First-principles data

As4Ga5N [I-4] | PBEsol | frequency of the lowest Γ-point optical mode (negative values denote imaginary frequencies) 88.63 cm⁻¹
Ca3GaO (calcium gallium oxide) [Pm-3m], (001) plane strained biaxially by +1.6%, remaining dimensions unchanged | PBEsol (remark: doubtful) | frequency of the lowest Γ-point optical mode (negative values denote imaginary frequencies) 98.30 cm⁻¹
AlAs4BIn2 [R3m] | r2SCAN | frequency of the lowest Γ-point optical mode (negative values denote imaginary frequencies) 39.82 cm⁻¹
TiAl3-type InPd3 [I4/mmm], +2% equibiaxial strain in (110) | PET-OMAD-S (machine-learned potential) | frequency of the lowest Γ-point optical mode (negative values denote imaginary frequencies) 127.1 cm⁻¹